Calculated properties

Compound	Symmetry	System	measured	Method	Remark	Result
Ti2NiPtGe2	P-4m2	-	-	r2SCAN+rVV10	-	mean atomic volume 16 Å³/atom
Zr2YCa3N6(010)	C2/m	10.0 Å film	-	r2SCAN	-	surface energy σ 2.0 J/m2
PdAg5	Cmmm	-	-	r2SCAN	-	N(E) within ~0.2 eV of EF 0.249 states/eV per atom
SrMn2Sb2	P-3m1	Ge substituting for Sb, 1 in 12	-	HSE06	doubtful: it includes the strain energy of another functional's geometry	energy of substitution 1.5 eV
SnNi2Pd	P4/mmm	-	-	r2SCAN	-	N(E) within ~0.4 eV of EF 0.720 states/eV per atom
Ga2In2SeTe3	P3m1	neutral vacancy on the Se sublattice (V_Se), 32-atom cell	-	MS1	-	calculated highest occupied to lowest unoccupied eigenvalue gap 0.112 eV
GaNi4Fe3	Fmmm	-	-	HSE06	doubtful: the cells may be in different spin or electronic states, so their differences needn't come from the stated change	magnetic moment per atom 1.4 μ_B/atom
GaAu	Pnma	-	-	r2SCAN	-	N(E) within ~0.4 eV of EF 0.256 states/eV per atom
LaFI2	P63/mmc	sheet, 2 layers	-	BLYP+D3(BJ)	-	energy of cleavage 0.5 J/m2
YScAgCu	P4mm	Pd substituting for Cu, 1 in 8	-	BEEF-vdW	-	N(E) within ~0.4 eV of EF 0.904 states/eV per atom
AlAg4(101)	I4/m	10.2 Å film	-	r2SCAN+D4	doubtful	N(E) within ~0.2 eV of EF 0.324 states/eV per atom
Ni3IrY2As4	P-4m2	neutral antisite As on the Ni sublattice (As_Ni) (4-fold site), 30-atom cell, from the pure elements	-	PBEsol	-	formation enthalpy 1.3 eV
cotunnite HfO2	Pnma	(010) surface, 6.6 Å film	HfO2 (phase not stated): electron affinity 2.7 eV	HSE06	-	electron affinity (EA) 2.4 eV
Au3RbSi	R3	neutral interstitial Kr atom (Kr_i), 35-atom cell, from the pure elements	-	HSE06	doubtful: it includes the strain energy of another functional's geometry	formation enthalpy 3.7 eV
Cu5Ni5Sc2	Pmmm	substitutional La impurity at the Sc site (La_Sc) (next to 10 Cu and 8 Ni), 1 in 4	-	rev-vdW-DF2	doubtful: it includes the strain energy of another functional's geometry	energy of substitution -0.3 eV
rock-salt tantalum monocarbide	-	-	a = 4.455 Å (B1 (NaCl), MC_x), density 14.48 g/cm³ (theoretical (fully dense))	PBEsol	-	cell parameter a 4.444 Å; ρ 14.60 g/cm^3; nearest-neighbor distance averaged over all atoms 2.222 Å; average distance from Ta to its 6 nearest neighbors 2.222 Å